{"formula": "InGaZnO4 (amorphous, quench rate = 3 K/ps)", "case": "O atom (bonded to 1 In, 1 Ga and 2 Zn; 2.96 Å from the defect) at an O vacancy holding two H (charge 0; as two H on metals; the missing O was bonded to 2 In, 1 Ga and 1 Zn; nearest metals Ga at 1.7 Å, Zn at 2.0 Å, In at 2.2 Å, In at 2.6 Å and Zn at 3.3 Å)", "xc": "HSE06 on r2SCAN geometries", "remark": "such values missed their lab check; a learned potential made the glass", "¹⁷O quadrupolar coupling constant C_Q [MHz]": -4.02}